First-principles data

| compound | space group | system | method | remark | result |
|---|---|---|---|---|---|
| tetragonal Al6P5As | P-4m2, tetragonal | at 2 GPa | PET-OMat-S (machine-learned potential) | - | volume 20.8 Å³ per atom |
| trigonal Cd2ZnSeTe2 | P3m1, trigonal | ε_biax = +0.75% in the (0001) plane | PET-OMAD-S (machine-learned potential) | - | volume 30.4 Å³ per atom |
| damiaoite (PtIn2) | - | ε_biax = -1% in the (001) plane | PET-OMat-S (machine-learned potential) | without LO-TO splitting | highest zone-center phonon 131 cm⁻¹ |
| Ti3V3C4Si2 | P3m1 | - | GGA-PBEsol | - | formation energy -0.76 eV per atom |
| tetragonal ordered AlAs0.25Sb0.75 | P-4m2, tetragonal | keeping the Ga4AsSb3 lattice | GGA-PBE | - | mean distance to the nearest neighbour 2.629 Å; mean distance from the Al site to its 4 nearest neighbours 2.645 Å |
| orthorhombic GaB2N3 | Fmm2, orthorhombic | - | r²SCAN+rVV10 | - | electron effective mass 0.55 electron masses |
| monoclinic K2Y2S3O | Pm, monoclinic | - | MS2 | - | volume 23.9 Å³ per atom |
| tetragonal Fe9Pt2Pd | P4/mmm, tetragonal | ε_biax = +3% in the (100) plane | GGA-PBE | - | lattice constant c 11.70 Å; density 10.59 g/cm³; mean distance to the nearest neighbour 2.592 Å; shortest distance from Fe to its first shell of neighbours 2.592 Å; longest distance from Fe to its first shell of neighbours 2.732 Å; strain normal to the (100) plane -5.442 % |